Calculations on gaseous XeF4 (name: xenon tetrafluoride) with binary-encounter-Bethe (BEB) theory on G0W0 levels//ωB97X-D3(BJ) (remark: not checked against measurements) yield a total electron-impact ionization cross section at 15 eV of 0.139 Å², a total electron-impact ionization cross section at 20 eV of 1.43 Å², a total electron-impact ionization cross section at 30 eV of 4.21 Å², a total electron-impact ionization cross section at 50 eV of 7.22 Å², a total electron-impact ionization cross section at 70 eV of 8.45 Å² and a total electron-impact ionization cross section at 100 eV of 8.97 Å². Calculations on gaseous BOBr (name: bromooxoboron) with binary-encounter-Bethe (BEB) theory on G0W0 levels//ωB97X-D3(BJ) (remark: not checked against measurements) yield a total electron-impact ionization cross section at 15 eV of 0.528 Å², a total electron-impact ionization cross section at 20 eV of 2.06 Å², a total electron-impact ionization cross section at 30 eV of 4.23 Å², a total electron-impact ionization cross section at 50 eV of 6.13 Å², a total electron-impact ionization cross section at 70 eV of 6.59 Å² and a total electron-impact ionization cross section at 100 eV of 6.48 Å². With binary-encounter-Bethe (BEB) theory on G0W0 levels//ωB97X-D3(BJ), we obtain for gaseous TiHF3 (name: trifluorohydridotitanium) (remark: not checked against measurements) a total electron-impact ionization cross section at 15 eV of 0.186 Å², a total electron-impact ionization cross section at 20 eV of 1.32 Å², a total electron-impact ionization cross section at 30 eV of 3.49 Å², a total electron-impact ionization cross section at 50 eV of 5.68 Å², a total electron-impact ionization cross section at 70 eV of 6.63 Å² and a total electron-impact ionization cross section at 100 eV of 7.07 Å². With binary-encounter-Bethe (BEB) theory on G0W0 levels//ωB97X-D3(BJ), we obtain for gaseous C2F5CN (name: pentafluoropropionitrile) (remark: not checked against measurements) a total electron-impact ionization cross section at 15 eV of 0.0934 Å², a total electron-impact ionization cross section at 20 eV of 1.33 Å², a total electron-impact ionization cross section at 30 eV of 4.64 Å², a total electron-impact ionization cross section at 50 eV of 8.62 Å², a total electron-impact ionization cross section at 70 eV of 10.3 Å² and a total electron-impact ionization cross section at 100 eV of 11.1 Å². Calculations on gaseous TiF3Cl (name: chlorotrifluorotitanium) with binary-encounter-Bethe (BEB) theory on G0W0 levels//ωB97X-D3(BJ) (remark: not checked against measurements) yield a total electron-impact ionization cross section at 15 eV of 0.391 Å², a total electron-impact ionization cross section at 20 eV of 2.14 Å², a total electron-impact ionization cross section at 30 eV of 5.19 Å², a total electron-impact ionization cross section at 50 eV of 8.13 Å², a total electron-impact ionization cross section at 70 eV of 9.23 Å² and a total electron-impact ionization cross section at 100 eV of 9.59 Å². Calculations on gaseous BF3(NCMe) (name: (acetonitrile)trifluoroboron) with binary-encounter-Bethe (BEB) theory on G0W0 levels//ωB97X-D3(BJ) (remark: not checked against measurements) yield a total electron-impact ionization cross section at 15 eV of 0.130 Å², a total electron-impact ionization cross section at 20 eV of 1.75 Å², a total electron-impact ionization cross section at 30 eV of 5.25 Å², a total electron-impact ionization cross section at 50 eV of 8.95 Å², a total electron-impact ionization cross section at 70 eV of 10.4 Å² and a total electron-impact ionization cross section at 100 eV of 10.8 Å². With binary-encounter-Bethe (BEB) theory on G0W0 levels//ωB97X-D3(BJ), we obtain for gaseous BF3(NHMe2) (name: (dimethylamine)trifluoroboron) (remark: not checked against measurements) a total electron-impact ionization cross section at 15 eV of 0.250 Å², a total electron-impact ionization cross section at 20 eV of 2.37 Å², a total electron-impact ionization cross section at 30 eV of 6.55 Å², a total electron-impact ionization cross section at 50 eV of 10.8 Å², a total electron-impact ionization cross section at 70 eV of 12.4 Å² and a total electron-impact ionization cross section at 100 eV of 12.8 Å². Calculations on gaseous BMe(OH)2 (name: dihydroxy(methyl)borane) with binary-encounter-Bethe (BEB) theory on G0W0 levels//ωB97X-D3(BJ) (remark: not checked against measurements) yield a total electron-impact ionization cross section at 15 eV of 0.534 Å², a total electron-impact ionization cross section at 20 eV of 2.29 Å², a total electron-impact ionization cross section at 30 eV of 5.13 Å², a total electron-impact ionization cross section at 50 eV of 7.75 Å², a total electron-impact ionization cross section at 70 eV of 8.53 Å² and a total electron-impact ionization cross section at 100 eV of 8.58 Å².